Relaxed structures from a DFT study of these cases:
- an O vacancy near the interface of amorphous SiO2 on amorphous InGaZnO4
- an O vacancy with added 2 H near the interface of amorphous SiO2 on amorphous InGaZnO4

They can include metastable forms and reference structures, such as a clean host or a free molecule. Learned potentials proposed many of the starting structures, and made any amorphous part.

A periodic cell (Ga20In20O149Si35Zn20, charge +2), relaxed in r2SCAN:
244
Lattice="11 0 0 0 11 0 0 0 26.3236" pbc="T T T"
Si 9.285 10.071 0.092
O 7.589 9.956 0.199
O 4.637 10.265 0.331
O 6.704 1.889 0.388
O 9.728 0.535 0.461
O 4.626 3.74 0.595
Zn 0.475 5.771 0.598
O 1.554 7.46 0.555
Zn 8.815 2.136 0.678
Ga 6.273 0.166 0.75
O 2.111 2.533 0.784
O 1.944 10.419 0.837
In 5.435 5.774 0.917
O 9.579 5.98 1.075
O 10.001 9.027 1.149
O 6.745 7.393 1.188
Ga 0.867 8.813 1.879
Zn 3.014 3.924 1.977
In 8.726 7.551 2.02
In 1.803 1.052 2.221
O 9.112 3.187 2.259
O 1.081 4.789 2.271
Zn 4.519 9.539 2.483
O 6.09 10.919 2.533
O 4.338 5.475 2.691
O 2.548 8.536 2.845
Ga 10.701 3.689 2.963
O 6.074 2.973 3.206
O 10.841 7.578 3.174
O 0.668 10.381 3.184
O 3.449 0.02 3.283
O 3.234 2.646 3.458
O 0.584 2.178 3.583
Zn 7.914 2.582 3.613
Zn 3.606 7.091 3.622
Ga 5.594 4.623 3.807
O 8.178 8.603 3.777
In 5.015 1.32 3.932
Zn 0.755 6.016 3.902
Zn 7.403 10.376 3.904
O 7.065 5.753 4.016
O 5.045 8.383 4.013
Ga 2.209 9.916 4.17
O 8.609 0.868 4.302
O 10.287 4.665 4.563
Zn 6.686 7.561 4.662
In 10.673 0.636 4.756
O 2.414 6.226 4.914
In 9.953 8.274 4.962
Ga 2.518 2.296 5.116
O 6.101 0.031 5.265
O 1.843 0.62 5.451
O 4.837 4.741 5.495
O 7.37 3.219 5.617
In 8.328 5.144 5.592
O 2.764 9.059 5.691
Zn 4.947 9.456 5.792
O 4.275 2.062 5.915
O 10.939 9.824 5.855
Ga 3.147 5.016 6.188
O 0.25 7.007 6.223
O 8.623 7.18 6.22
O 1.868 3.626 6.302
Zn 10.837 3.712 6.269
In 7.924 1.237 6.398
O 10.144 1.9 6.395
Ga 1.974 7.581 6.474
O 6.127 8.004 6.624
Ga 5.686 3.522 6.688
O 8.373 10.232 6.861
In 2.029 10.525 7.271
O 9.501 4.823 7.368
O 3.215 6.441 7.38
Ga 7.634 8.67 7.536
O 4.265 10.269 7.496
Ga 4.543 1.081 7.565
O 6.186 1.889 7.647
O 6.657 4.947 7.62
Zn 5.353 6.577 7.712
Ga 10.152 6.644 7.692
Zn 10.11 9.89 7.667
O 4.042 3.962 7.927
O 1.677 8.597 8.173
O 2.82 1.333 8.31
Zn 10.415 1.715 8.391
Ga 2.435 3.122 8.443
O 0.383 0.036 8.517
O 8.493 2.148 8.52
O 9.321 8.162 8.514
Ga 8.043 4.029 8.626
O 0.639 3.231 8.853
O 0.555 6.108 8.93
O 4.559 7.687 9.236
O 6.993 9.412 9.181
In 2.483 7 9.393
In 4.915 9.719 9.503
Ga 6.877 1.529 9.563
O 5.109 0.8 9.715
Zn 4.893 4.055 9.774
Ga 10.979 4.63 9.853
Zn 0.981 9.521 9.945
O 6.676 3.407 9.975
O 9.142 4.747 9.964
O 3.146 3.144 10.337
O 6.985 6.795 10.393
In 8.527 8.816 10.538
O 2.883 10.07 10.478
In 3.12 1.109 10.697
O 3.993 5.653 10.685
Ga 5.268 6.998 10.848
O 10.3 10.084 10.757
O 7.636 0.906 11.134
O 1.613 7.9 11.129
Ga 8.223 5.757 11.245
O 9.896 2.372 11.346
O 0.838 4.832 11.548
O 9.444 7.113 11.528
Ga 10.552 0.68 11.618
Zn 2.816 4.474 11.729
O 4.912 8.483 11.917
In 7.786 2.831 11.996
O 1.326 1.488 12.126
Zn 0.236 3.192 12.443
O 7.583 4.749 12.547
In 0.35 6.807 12.471
O 7.733 9.158 12.466
O 3.809 0.417 12.615
In 2.905 8.977 12.578
O 5.686 2.414 12.74
Zn 8.044 0.073 12.937
O 10.043 0.077 13.326
Si 5.114 1.031 13.403
Ga 6.013 8.994 13.383
O 2.228 6.968 13.529
Zn 8.741 7.611 13.491
O 3.357 4.499 13.591
O 10.507 8.405 13.611
O 6.197 10.867 13.643
O 1.442 10.102 13.764
O 8.209 1.95 13.949
O 9.981 5.858 13.874
In 2.25 1.045 14.065
Si 10.846 9.874 14.105
O 4.718 6.634 14.232
O 10.628 3.281 14.285
Si 3.238 5.994 14.302
O 6.988 7.593 14.31
O 4.192 9.243 14.416
In 5.146 3.592 14.476
O 4.37 1.657 14.733
Si 9.246 2.519 15.018
Si 10.14 4.766 15.015
Si 6.092 6.49 15.127
O 6.425 4.935 15.159
O 10.334 10 15.641
O 8.871 3.977 15.672
O 1.779 1.925 15.818
O 2.944 5.722 15.854
Si 4.019 9.623 16.003
O 9.724 1.484 16.143
O 0.137 5.263 16.158
O 2.739 10.598 16.252
O 5.378 10.368 16.417
O 6.053 7.058 16.64
O 7.862 10.742 16.573
Si 9.464 10.952 16.624
O 4.372 3.764 16.865
Si 2.325 1.004 17.029
O 3.867 8.369 17.014
O 6.174 1.756 17.237
Si 3.364 5.025 17.242
Si 6.468 0.14 17.29
Si 0.491 5.224 17.727
Si 4.867 2.514 17.845
Si 4.957 7.427 17.772
O 3.632 1.494 17.857
O 1.976 4.556 17.918
O 9.928 10.649 18.131
O 1.21 0.848 18.163
O 4.184 6.051 18.179
O 0.525 6.763 18.244
O 10.41 4.38 18.563
O 6.383 10.678 18.842
Si 10.89 0.583 19.038
O 5.706 8.128 19.034
O 10.019 1.907 19.342
O 5.208 3.115 19.295
O 2.499 7.95 19.571
Si 1.049 7.233 19.696
Si 10.257 3.411 19.849
Si 5.755 9.567 19.841
O 4.199 9.841 20.218
O 0.061 8.283 20.428
O 0.314 10.895 20.416
O 3.083 3.989 20.539
O 1.209 5.919 20.61
O 0.613 3.391 20.722
Si 4.67 3.795 20.66
O 9.034 3.932 20.782
Si 3.247 8.681 20.817
O 5.309 5.27 20.862
Si 1.692 4.488 21.159
Si 0.545 9.576 21.3
O 6.528 9.606 21.257
O 4.058 7.551 21.658
O 2.102 9.375 21.715
O 4.994 2.881 21.942
Si 5.002 6.308 22.066
Si 8.778 3.828 22.373
O 6.441 6.872 22.493
O 7.525 2.869 22.664
O 10.749 9.729 22.673
O 1.819 4.659 22.757
Si 6.637 10.234 22.773
O 5.972 0.706 22.883
O 8.878 7.923 22.854
Si 6.051 2.304 23.012
O 8.23 10.472 23.014
O 10.141 3.331 23.078
O 8.487 5.289 23.071
O 4.313 5.46 23.29
Si 7.835 6.772 23.255
Si 9.362 9.391 23.38
Si 2.872 5.012 23.918
O 6.004 9.289 23.909
O 5.645 2.79 24.514
Si 10.564 3.384 24.644
O 2.937 3.664 24.832
O 2.388 6.321 24.758
O 0.723 2.284 24.884
O 7.605 6.863 24.87
O 9.62 9.42 24.971
O 2.833 9.068 25.144
O 2.996 0.899 25.238
O 10.92 4.883 25.216
O 9.136 3.145 25.414
Si 2.226 2.344 25.488
In 8.72 5.233 25.714
In 6.262 8.373 25.685
Si 2.762 7.545 25.753
Si 3.082 10.444 25.993
Si 5.897 3.179 26.064
O 6.838 4.517 26.238
O 4.324 7.273 26.243

A periodic cell (Ga20In20O149Si35Zn20), relaxed in r2SCAN:
244
Lattice="11 0 0 0 11 0 0 0 26.3236" pbc="T T T"
Si 9.288 10.065 0.078
O 4.737 10.298 0.072
O 7.592 9.955 0.154
O 9.734 0.535 0.415
O 6.726 1.897 0.46
O 1.533 7.491 0.53
O 4.627 3.73 0.622
Zn 0.439 5.792 0.574
Ga 6.276 0.155 0.736
Zn 8.843 2.135 0.659
O 2.149 2.512 0.745
O 2.091 10.428 0.839
In 5.38 5.787 0.902
O 9.53 6.032 0.978
O 6.614 7.46 1.141
O 9.984 9.03 1.146
In 8.609 7.567 1.893
Ga 0.927 8.737 1.907
Zn 3.015 3.885 1.998
In 1.944 1.016 2.213
O 9.073 3.291 2.169
O 1.104 4.77 2.183
O 6.076 10.79 2.501
O 4.329 5.434 2.692
Zn 4.655 9.385 2.712
Ga 10.725 3.65 2.845
O 2.738 8.468 2.84
O 10.977 7.505 3.089
O 6.017 2.884 3.164
O 0.74 10.232 3.193
O 0.474 2.038 3.291
O 3.182 2.511 3.426
O 3.549 10.935 3.352
Zn 7.883 2.588 3.482
O 8.175 8.566 3.649
Ga 5.609 4.559 3.787
Zn 3.712 7.017 3.759
Zn 7.499 10.343 3.814
O 7.066 5.688 3.898
Zn 0.857 5.952 3.891
In 5.08 1.234 4.026
O 8.589 0.912 4.161
Ga 2.292 9.845 4.162
O 5.168 8.257 4.281
O 10.386 4.614 4.443
In 10.664 0.64 4.626
In 9.992 8.248 4.779
Zn 6.898 7.462 4.861
O 2.45 6.202 4.969
Ga 2.565 2.187 5.155
O 6.293 10.94 5.276
O 1.736 0.542 5.431
In 8.448 4.984 5.376
O 7.367 3.197 5.537
O 4.836 4.618 5.452
O 2.688 9.064 5.737
O 10.069 10.005 5.779
O 4.234 1.814 5.935
O 8.675 6.984 5.858
O 1.838 3.629 6.021
Zn 5.147 9.408 5.952
O 0.273 7.194 6.129
O 10.177 1.92 6.242
Zn 10.917 3.716 6.228
In 8.006 1.245 6.297
Ga 3.166 4.934 6.252
Ga 2.02 7.548 6.536
Ga 5.689 3.544 6.763
O 6.308 8.02 6.898
O 9.56 4.81 7.261
In 2.155 10.54 7.313
O 3.248 6.428 7.411
O 6.237 1.893 7.546
Ga 10.065 6.685 7.47
O 4.34 10.176 7.571
Ga 4.644 0.997 7.73
O 6.648 4.926 7.673
Zn 9.983 9.966 7.72
O 3.973 3.932 7.756
Zn 5.377 6.525 7.865
O 7.946 10.674 7.851
Ga 7.531 8.807 8.042
O 1.776 8.635 8.236
Zn 10.583 1.768 8.257
O 9.284 8.201 8.265
O 0.412 0.029 8.39
O 8.678 2.209 8.352
O 2.915 1.292 8.455
Ga 8.03 3.98 8.589
Ga 2.653 3.105 8.701
O 0.483 6.194 8.701
O 0.803 3.295 8.769
Ga 7.197 1.125 9.203
In 2.386 6.955 9.441
O 4.594 7.56 9.372
O 5.303 0.64 9.643
Ga 10.89 4.709 9.589
O 6.96 8.839 9.798
In 4.923 9.583 9.764
O 6.904 3.058 9.892
O 9.042 4.91 9.852
Zn 1.072 9.578 9.956
O 3.479 3.141 10.448
O 3.015 10.076 10.72
O 7.88 0.437 10.816
Zn 5.343 3.799 10.754
O 10.467 10.198 10.792
In 3.275 1.097 10.921
O 3.469 5.817 10.866
O 6.288 5.605 11.058
Ga 4.975 6.846 11.086
O 1.483 7.986 11.123
In 8.579 9.318 11.091
O 9.995 2.384 11.23
O 0.619 4.95 11.263
Ga 8.127 5.663 11.34
In 7.976 2.378 11.618
Zn 2.453 4.389 11.631
Ga 10.777 0.787 11.717
O 9.079 7.178 11.672
O 1.455 1.529 11.899
O 4.875 8.476 11.993
O 5.958 2.583 12.376
In 0.224 6.879 12.385
Zn 10.485 3.824 12.501
O 8.268 4.285 12.577
In 2.77 8.86 12.741
O 3.758 1.254 13.024
O 7.776 9.278 13.023
O 10.035 0.045 13.293
O 6.053 0.093 13.444
Si 5.281 1.533 13.492
O 2.695 4.216 13.526
O 2.221 6.88 13.488
Ga 5.882 9.158 13.48
O 10.452 8.384 13.646
Zn 8.049 0.064 13.685
O 10.729 5.353 13.715
O 1.433 10.128 13.738
In 2.032 2.12 13.933
O 10.966 2.59 13.997
O 8.345 1.961 14.06
O 4.614 6.026 14.124
Zn 8.592 7.512 14.058
Si 10.883 9.866 14.083
Si 3.015 5.671 14.232
In 6.98 3.659 14.303
O 6.577 7.657 14.36
O 4.148 9.256 14.464
O 5.452 2.35 14.847
Si 9.668 2.5 14.927
Si 9.729 5.582 15.001
Si 5.819 6.473 15.161
O 9.126 4.002 15.297
O 6.741 5.224 15.456
O 10.28 10.044 15.616
O 2.76 5.615 15.821
O 2.11 2.343 15.936
Si 3.955 9.829 15.993
O 9.868 1.573 16.225
O 2.738 10.868 16.16
O 10.72 5.742 16.288
O 5.377 10.544 16.313
O 7.88 10.917 16.512
Si 9.507 0.036 16.63
O 5.515 7.077 16.619
Si 2.417 1.218 17.021
O 3.663 8.717 17.134
O 4.274 3.931 17.247
Si 6.458 0.262 17.261
Si 3.112 5.06 17.291
O 6.219 1.865 17.418
Si 0.242 5.46 17.761
Si 4.572 7.562 17.818
O 1.656 4.644 17.891
O 3.705 1.515 17.976
Si 4.881 2.618 17.988
O 1.206 1.014 18.073
O 9.947 10.735 18.145
O 3.681 6.272 18.227
O 0.451 6.942 18.4
O 10.158 4.606 18.611
O 6.396 10.618 18.753
Si 10.93 0.718 18.992
O 5.476 8.159 19.053
O 10.036 2.032 19.305
O 5.287 3.071 19.494
O 2.473 8.211 19.657
Si 10.141 3.548 19.826
Si 1.083 7.386 19.797
Si 5.717 9.604 19.808
O 4.228 10.018 20.33
O 0.377 0.022 20.371
O 3.01 3.915 20.486
O 0.08 8.39 20.579
O 0.492 3.615 20.696
Si 4.6 3.829 20.727
O 1.387 6.08 20.684
O 8.897 3.942 20.799
O 5.115 5.362 20.864
Si 3.245 8.88 20.919
Si 1.688 4.569 21.129
O 6.578 9.627 21.185
Si 0.553 9.75 21.339
O 4.032 7.708 21.737
O 2.102 9.584 21.82
O 4.891 3.025 22.096
Si 4.942 6.415 22.078
Si 8.713 3.86 22.395
O 6.442 6.886 22.415
O 7.451 2.93 22.733
O 1.846 4.646 22.734
O 10.68 9.932 22.662
Si 6.597 10.263 22.704
O 5.921 0.741 22.77
O 8.866 7.983 22.834
Si 5.985 2.323 23.049
O 8.167 10.521 23.05
O 10.095 3.352 23.056
O 8.473 5.339 23.101
Si 7.807 6.838 23.236
O 4.291 5.587 23.338
Si 9.332 9.459 23.371
O 5.939 9.29 23.797
Si 2.852 5.057 23.913
O 5.616 2.682 24.591
Si 10.548 3.409 24.616
O 2.29 6.358 24.722
O 0.728 2.332 24.843
O 2.944 3.716 24.834
O 7.54 6.93 24.843
O 9.633 9.425 24.951
O 2.806 9.089 25.09
O 2.973 0.92 25.15
O 10.888 4.911 25.176
O 9.126 3.152 25.388
Si 2.234 2.37 25.455
In 8.674 5.247 25.636
In 6.141 8.448 25.628
Si 2.719 7.573 25.708
Si 3.135 10.472 25.914
Si 5.898 3.163 26.11
O 6.803 4.534 26.2
O 4.272 7.258 26.169

A periodic cell (Ga20In20O149Si35Zn20, charge -2), relaxed in r2SCAN:
244
Lattice="11 0 0 0 11 0 0 0 26.3236" pbc="T T T"
O 7.627 10.024 0.146
Si 9.315 10.1 0.104
O 9.786 0.576 0.386
O 6.746 1.937 0.362
O 4.639 3.76 0.547
O 1.536 7.53 0.479
Zn 8.856 2.168 0.604
Zn 0.472 5.815 0.579
Ga 6.283 0.209 0.71
O 2.14 2.565 0.7
O 2.142 10.518 0.776
In 5.391 5.84 0.931
O 9.577 6.043 1.008
O 6.68 7.484 1.116
O 9.982 9.057 1.177
Ga 0.881 8.724 1.928
Zn 2.981 3.925 1.979
In 8.646 7.563 1.97
In 1.895 1.05 2.184
O 9.027 3.273 2.161
O 1.061 4.777 2.19
O 6.053 10.825 2.463
O 4.269 5.431 2.664
Zn 4.619 9.405 2.681
Ga 10.672 3.657 2.849
O 2.655 8.479 2.819
O 5.997 2.895 3.139
O 10.915 7.5 3.106
O 0.721 10.288 3.113
O 0.429 2.053 3.299
O 3.51 10.952 3.301
O 3.129 2.564 3.426
Zn 7.854 2.53 3.485
Zn 3.639 7.025 3.723
O 8.156 8.58 3.722
Ga 5.55 4.56 3.772
O 7.012 5.685 3.902
Zn 0.786 5.937 3.922
Zn 7.393 10.325 3.85
In 5.024 1.254 3.983
Ga 2.236 9.88 4.136
O 8.558 0.853 4.217
O 5.11 8.25 4.212
O 10.347 4.567 4.49
In 10.638 0.632 4.641
In 9.955 8.21 4.849
Zn 6.811 7.447 4.868
O 2.408 6.181 4.953
Ga 2.544 2.256 5.164
O 6.141 10.93 5.255
O 1.756 0.597 5.371
O 4.758 4.613 5.44
In 8.382 4.98 5.386
O 7.284 3.166 5.567
O 2.66 9.048 5.692
O 10.641 9.871 5.799
O 4.248 1.939 5.912
O 8.593 6.993 5.922
Zn 5.003 9.37 5.918
O 0.215 7.015 6.146
In 7.917 1.234 6.343
O 10.12 1.872 6.307
O 1.841 3.603 6.26
Zn 10.849 3.677 6.294
Ga 3.146 4.993 6.281
Ga 1.936 7.553 6.506
Ga 5.626 3.503 6.707
O 6.16 7.957 6.864
In 1.956 10.515 7.232
O 9.443 4.776 7.3
O 3.167 6.453 7.424
O 8.134 10.465 7.438
Ga 10.007 6.629 7.535
Ga 4.484 0.986 7.649
O 6.125 1.824 7.596
O 4.227 10.165 7.558
O 6.544 4.915 7.653
Zn 10.005 9.847 7.651
O 3.983 3.939 7.916
Ga 7.497 8.764 7.85
Zn 5.338 6.593 8.072
O 2.732 1.287 8.214
O 1.603 8.622 8.178
Zn 10.377 1.686 8.328
O 9.214 8.129 8.335
O 8.489 2.216 8.428
Ga 2.409 3.058 8.517
O 0.306 10.997 8.487
Ga 7.949 4.035 8.57
O 0.573 3.241 8.831
O 0.376 6.133 8.806
Ga 6.833 1.446 9.368
In 2.263 6.984 9.415
O 4.355 7.616 9.503
O 6.821 9.053 9.561
O 5.038 0.713 9.684
Ga 10.763 4.667 9.709
In 4.759 9.611 9.679
Zn 4.893 4.185 9.845
O 6.641 3.264 9.916
O 8.924 4.883 9.927
Zn 0.943 9.675 9.991
O 3.184 3.06 10.297
O 6.2 5.935 10.516
O 3.381 5.604 10.627
O 7.688 0.671 10.819
In 8.381 9.6 10.798
O 2.873 10.114 10.758
O 10.326 10.326 10.89
In 3.205 1.128 10.987
O 1.362 8.025 11.119
Ga 7.893 5.812 11.208
Ga 4.75 6.729 11.301
O 0.462 4.967 11.416
O 9.77 2.528 11.463
Zn 2.309 4.261 11.545
O 8.957 7.279 11.591
Ga 10.592 0.91 11.82
In 7.723 2.631 11.759
O 1.301 1.58 11.969
O 4.786 8.463 12.077
O 5.715 2.477 12.373
In 0.139 6.904 12.387
O 7.663 4.59 12.594
Zn 10.373 3.932 12.697
In 2.719 8.929 12.705
O 7.572 9.476 12.748
O 3.613 1.086 13.095
O 4.573 5.709 13.088
O 9.97 0.075 13.436
O 2.178 6.862 13.411
Zn 8.529 7.903 13.424
O 2.459 4.17 13.492
Ga 5.822 9.156 13.522
Zn 7.941 0.21 13.621
Si 5.12 1.507 13.57
O 5.96 0.111 13.671
O 10.02 5.623 13.725
O 10.378 8.393 13.718
O 1.396 10.105 13.805
In 5.962 4.198 13.856
Si 3.127 5.628 13.897
In 1.887 2.06 13.968
O 8.232 2.083 14.025
O 10.854 2.764 14.171
Si 10.849 9.883 14.16
O 6.905 7.739 14.488
O 4.166 9.161 14.526
O 5.116 2.52 14.806
Si 9.464 2.556 14.995
Si 9.472 5.545 15.272
O 6.366 5.275 15.5
O 3.444 5.691 15.486
O 9.043 4.005 15.599
Si 7.246 6.585 15.637
O 10.377 10.014 15.728
O 2.1 1.893 15.946
Si 4.146 9.656 16.08
O 9.766 1.548 16.226
O 10.797 5.849 16.181
O 5.394 10.661 16.262
O 7.913 10.794 16.49
O 2.801 10.405 16.557
Si 9.519 0.013 16.657
Si 3.57 5.169 17.009
Si 2.498 0.913 17.125
O 4.281 3.739 17.078
O 6.85 7.235 17.091
O 4.441 8.431 17.073
Si 6.526 0.231 17.234
O 6.316 1.83 17.394
O 2.03 5.1 17.56
Si 0.49 5.611 17.605
Si 4.936 2.538 17.912
Si 5.428 7.428 17.857
O 3.805 1.384 17.988
O 4.506 6.101 17.968
O 1.312 0.846 18.227
O 9.933 10.755 18.195
O 0.474 7.077 18.305
O 10.589 4.583 18.483
O 6.478 10.555 18.708
Si 10.946 0.7 19.041
O 10.133 2.085 19.235
O 5.858 8.052 19.307
O 5.334 3.109 19.387
O 2.572 8.126 19.572
Si 10.363 3.591 19.734
Si 1.117 7.426 19.725
Si 5.913 9.59 19.865
O 4.372 9.927 20.263
O 3.13 4.093 20.394
O 0.274 0.073 20.488
O 0.16 8.445 20.533
Si 4.706 3.875 20.643
O 1.304 6.065 20.56
O 0.674 3.541 20.67
O 9.113 4.089 20.655
Si 3.34 8.828 20.821
O 5.317 5.364 20.858
Si 1.777 4.62 21.075
O 6.753 9.792 21.222
Si 0.63 9.767 21.355
O 4.051 7.65 21.691
O 2.215 9.616 21.68
O 4.936 3.01 21.989
Si 5.042 6.421 22.054
Si 8.815 3.99 22.244
O 6.491 7.008 22.404
O 7.514 3.078 22.503
O 1.939 4.756 22.666
O 6.093 0.85 22.819
O 8.921 8.081 22.807
O 10.871 9.851 22.756
Si 6.784 10.386 22.751
O 8.554 5.458 22.916
Si 6.092 2.448 22.97
O 10.141 3.444 22.984
O 8.368 10.642 23.057
Si 7.879 6.915 23.193
O 4.391 5.586 23.306
Si 9.453 9.503 23.41
O 6.134 9.383 23.808
Si 2.929 5.118 23.88
O 5.748 2.891 24.486
Si 10.567 3.481 24.558
O 2.372 6.429 24.661
O 0.749 2.402 24.773
O 2.966 3.764 24.776
O 7.62 6.944 24.797
O 2.833 9.148 25.045
O 9.687 9.426 24.992
O 3.001 0.992 25.074
O 10.909 4.975 25.134
O 9.146 3.201 25.324
Si 2.249 2.426 25.412
In 6.208 8.488 25.636
In 8.707 5.299 25.671
Si 2.749 7.639 25.687
Si 3.171 10.545 25.858
Si 5.939 3.241 26.063
O 6.85 4.595 26.243
O 4.298 7.331 26.167
O 4.779 10.37 26.294
